{"compound": "Bi₂S₃", "system": "2D sheet, +6% uniaxial strain along a shortest lattice vector", "method": "PBE+D3", "ionization energy [eV]": 6.44}
{"compound": "Hf₃S₅Te", "system": "2D sheet, +6% biaxial strain in its plane", "method": "HSE06@PBE", "remark": "doubtful", "ionization energy [eV]": 6.76}
{"compound": "Bi₂Se₃", "system": "2D sheet, +1% biaxial strain in its plane", "method": "DFT-HSE06", "ionization energy [eV]": 6.48}
{"compound": "MoO₃", "system": "2D sheet, -1% uniaxial strain in its plane, at right angles to a shortest lattice vector", "method": "DFT-r2SCAN", "ionization energy [eV]": 8.82}